DFT results

Q: What does rev-vdW-DF2 give for CH2CHCC(ads) → CHCHCC(ads) + H(ads) on the Mo(321) surface (remark: not checked against measurements)?
A: The reaction energy for separately adsorbed reactants and products is -0.38 eV.

Q: What does RPBE//rev-vdW-DF2 give for the reaction dmpd* + O* → CH3C(CH2)CHC(CH2)CH2* + OH* on Ru(10-15) (dmpd: 2,4-dimethylpentadienyl) (remark: not checked against measurements)?
A: The reaction energy for separately adsorbed reactants and products is 0.41 eV.